Calculated properties

With DFT-r2SCAN, we obtain for CaMnFeC2 in No. 119 a worst-axis ρ0λ of 28.6 ×10⁻¹⁶ Ω m² and a charge-current spin polarization Pj of 10 %. With DFT-r2SCAN, we obtain for TaW2Mo in No. 47 a worst-axis ρ0λ of 10.7 ×10⁻¹⁶ Ω m². With DFT-r2SCAN, we obtain for CaPt2Al5 in No. 71 a worst-axis ρ0λ of 20.2 ×10⁻¹⁶ Ω m². Calculations on Ac5Am in No. 65 with DFT-r2SCAN yield a worst-axis ρ0λ of 30.7 ×10⁻¹⁶ Ω m² and a charge-current spin polarization Pj of 11 %. Calculations on Ti3FeC in Cmcm with DFT-r2SCAN yield a worst-axis ρ0λ of 40.6 ×10⁻¹⁶ Ω m². With DFT-r2SCAN, we obtain for Y4Al3 in No. 191 a worst-axis ρ0λ of 26.0 ×10⁻¹⁶ Ω m². Calculations on Sr2Ni3CuSn4 in P-4m2 with DFT-r2SCAN yield a worst-axis ρ0λ of 29.1 ×10⁻¹⁶ Ω m². Calculations on Pd13Bi3 in No. 38 with DFT-r2SCAN yield a worst-axis ρ0λ of 29.7 ×10⁻¹⁶ Ω m². Calculations on MgWB4 in No. 71 with DFT-r2SCAN yield a worst-axis ρ0λ of 29.1 ×10⁻¹⁶ Ω m². Calculations on Ca2Ir3Zn in No. 166 with DFT-r2SCAN yield a worst-axis ρ0λ of 21.2 ×10⁻¹⁶ Ω m². With DFT-r2SCAN, we obtain for Zr3Rh4Ge2Si2 in No. 71 a worst-axis ρ0λ of 29.1 ×10⁻¹⁶ Ω m². With DFT-r2SCAN, we obtain for MoPt2Si3 in Pmc21 a worst-axis ρ0λ of 50.3 ×10⁻¹⁶ Ω m². With r2SCAN+rVV10, we obtain for Ba8SrAu6 in No. 148 a worst-axis ρ0λ of 97.8 ×10⁻¹⁶ Ω m². With DFT-r2SCAN, we obtain for Pt2HfGe in No. 63 a worst-axis ρ0λ of 34.4 ×10⁻¹⁶ Ω m². Calculations on CaSn4 in Cmcm with DFT-r2SCAN yield a worst-axis ρ0λ of 16.8 ×10⁻¹⁶ Ω m². With DFT-r2SCAN, we obtain for Ca4NiGa in No. 15 a worst-axis ρ0λ of 39.2 ×10⁻¹⁶ Ω m² and a charge-current spin polarization Pj of 17 %.